Computed values

compound	functional	splitting of the conduction edge between the spins by G0W0 from r2SCAN with spin-orbit coupling [eV]	band gap by G0W0 from r2SCAN with spin-orbit coupling [eV]	margin from the conduction edge up to the lowest empty d level by G0W0 from r2SCAN with spin-orbit coupling [eV]
FeKCs2F6 double perovskite	spin-polarised G0W0 from r2SCAN (with PBE+U's spin-orbit coupling added)	2.19	6.59	0.00